First-principles data

HSE06 run on Pd6Ge2As (space group P-62m), (10-10)-oriented surface, 11.9 Å film finished: work function = 4.65 eV